DFT results

Task: estimate the a fit to the RPA's screening (on r2SCAN's bands) result for indium trifluoride in Cmcm, no. 63.
Answer: range-separation parameter μ 1.32 Å⁻¹

Task: estimate the DFT-r2SCAN result for Nb<sub>5</sub>TiC<sub>5</sub> in Cm, no. 8.
Answer: weighted surface energy of the Wulff shape 2.02 J/m2, relative area of the most exposed facet family in the Wulff construction 65.8 %, equilibrium crystal shape (ECS) flatness 1, elongation of the equilibrium crystal shape 1.03, sphericity Ψ of the equilibrium particle shape 0.81 and formation energy of a 5 nm nanoparticle -0.547 eV atom⁻¹

Task: estimate the DFT-r2SCAN result for the (0001) surface of 1T-palladium diselenide (slab: large).
Answer: oxygen adsorption energy calculated with the r²SCAN functional 2.308 eV

Task: estimate the RPBE result for the (111) surface of InSn4Bi in C2/m.
Answer: *CO adsorption energy ΔE from RPBE 0.02 eV

Q: What does DFT-r2SCAN give for a dilute Bi dopant in Zr<sub>2</sub>Hf<sub>2</sub>N<sub>3</sub> in C2/m, no. 12?
A: The solution energy of Bi relative to its pure element is 4.46 eV, the ΔH<sub>sol</sub>(Bi) at saturation is 5.32 eV and the relaxation volume of the Bi solute is 11.0 Å3.

Q: What does DFT-r2SCAN give for Pt<sub>3</sub>Fe<sub>5</sub> in P4/mmm, no. 123 (remark: the magnetic order is undecided)?
A: The maximum local magnetic moment is 3.31 μ_B, the μ_0M_s is 1.77 T, the absolute DOS spin polarization at E<sub>F</sub> is 62 % and the E(lowest non-FM order) − E(FM) is 2 meV per magnetic atom.

Task: estimate the DFT-r2SCAN result for ThHf2N3 in P-3m1.
Answer: atomic volume 13.2 A^3/atom

Q: What does DFT-r2SCAN give for the (103) surface of Ta<sub>2</sub>TiC<sub>3</sub> in Immm, no. 71?
A: The non-dissociative H<sub>2</sub> adsorption energy with the r2SCAN functional is -0.13 eV.

Q: What does QSGW give for monoclinic hafnium(IV) oxide in P2<sub>1</sub>/c, no. 14?
A: The calculated band gap is 7.41 eV.
Experimentally, it has a band gap of 5.7 eV (monoclinic).

Task: estimate the DD-RSH-CAM, as a correction to r2SCAN+rVV10 result for the (10-14) surface of SmNaSe<sub>2</sub> in R-3m, no. 166 (remark: about 1.7 eV less on a face of like energy; 4f levels left out).
Answer: DD-RSH-CAM ionization potential 5.79 eV and DD-RSH-CAM electron affinity 2.79 eV

Task: estimate the DFT-r2SCAN result for ZnRuNb<sub>6</sub> in Pm-3, no. 200.
Answer: bulk elastic modulus 195 GPa

Q: What does the spin-polarised Bethe-Salpeter equation (on G0W0's levels from HSE06) give for alpha-copper(II) metavanadate in P-1, no. 2?
A: The BSE energy of the first d-d exciton is 1.43 eV.

Task: estimate the r2SCAN+rVV10, against HSE06's band edges result for interstitial H in SrBiS2F in P4/nmm.
Answer: formation energy of interstitial H⁺ with the Fermi level at the valence band maximum -0.27 eV

Q: What does DFT-r2SCAN give for the (10-13) surface of lonsdaleite elemental silicon?
A: The surface energy per unit area is 1.58 J/m2.
Experiment gives Si (Fd-3m) a surface energy of 1.23 J/m² ({111} implied).

Task: estimate the DFT-PBEsol result for InZn<sub>5</sub>La<sub>2</sub> in Amm2, no. 38.
Answer: weighted surface energy of the Wulff shape 1.113 J/m2, relative area of the most exposed facet family in the Wulff construction 27 %, equilibrium crystal shape (ECS) flatness 1.03, elongation of the equilibrium crystal shape 1.02, sphericity Ψ of the equilibrium particle shape 0.96 and formation energy of a 5 nm nanoparticle -0.189 eV atom⁻¹

Q: What does DFT-HSE06 give for InSc<sub>3</sub>S<sub>6</sub> in C2/c, no. 15?
A: The calculated band gap is 2.20 eV.

Q: What does DFT-r2SCAN give for the (111) surface of In<sub>3</sub>Rh<sub>4</sub>La<sub>2</sub> in Cmce, no. 64?
A: The surface energy per unit area is 1.23 J/m2.

Q: What does DFT-r2SCAN give for LiV2F6 in P42/mnm?
A: The bulk elastic modulus is 90 GPa.

Q: What does r2SCAN+rVV10 give for barium nickel tungstate in Fm-3m, no. 225?
A: The rigidity modulus is 80 GPa and the Young's modulus E is 205 GPa.

Task: estimate the DFT-PBEsol result for AuPd<sub>6</sub>Zr in P4/mmm, no. 123.
Answer: mass per unit volume 12.49 g/cm³, ΔE vs. competing phases 1 meV per atom and density of states at the Fermi energy 0.63 per eV per atom

Q: What does DFT-HSE06 give for Pt<sub>3</sub>Ca<sub>2</sub>O<sub>8</sub> in R-3m, no. 166?
A: The calculated direct gap E<sub>g</sub>^dir is 3.09 eV and the calculated E<sub>g</sub>^SOC is 2.98 eV.

Task: estimate the r2SCAN+rVV10 result for the (10-11) surface of PaAg2 in P6/mmm.
Answer: surface energy per unit area 1.66 J/m2

Task: estimate the r2SCAN+rVV10 result for wolframite-type scandium orthotantalate.
Answer: mass per unit volume 6.95 g/cm³, ΔE vs. competing phases -74 meV per atom and E<sub>coh</sub> 7.52 eV atom⁻¹

Task: estimate the r2SCAN+rVV10 result for the (211) surface of BeGeAs2 in I-42d.
Answer: surface energy per unit area 1.16 J/m2

Task: estimate the r2SCAN+rVV10 result for the (20-1) surface of trisodium niobate in C2/m, no. 12.
Answer: surface energy per unit area 1.02 J/m2

Task: estimate the DD-RSH-CAM with spin-orbit coupling result for ZrSiO4 in I41/amd.
Answer: calculated minimum direct energy gap less the fundamental gap with the dielectric-dependent range-separated hybrid DD-RSH-CAM 0.33 eV

Task: estimate the r2SCAN+rVV10 result for the (01-11) surface of Zr2Be17 in R-3m.
Answer: surface energy per unit area 2.88 J/m2

Task: estimate the r2SCAN+rVV10 result for ZnNi<sub>4</sub>Sc in F-43m, no. 216.
Answer: magnetic moment per atom 0.00 μ_B/atom

Task: estimate the vdW-DF-cx result for ZrFeP in Pnma.
Answer: magnetic moment per atom 0.00 μ_B/atom

Task: estimate the DD-r2SCANH with spin-orbit coupling result for IGZO in R3m, no. 160.
Answer: calculated band gap 4.00 eV
As measured, ZnInGaO4 (R-3m) has a band gap of 3.5 eV (single crystal).

Task: estimate the HSE06+D3 result for As2Te2S in R-3m.
Answer: magnetic moment per atom 0.00 μ_B/atom

Q: What does DFT-r2SCAN give for PtIr<sub>16</sub>Hf<sub>15</sub>La<sub>8</sub> in P-4m2, no. 115?
A: The rigidity modulus is 25 GPa and the Young's modulus E is 71 GPa.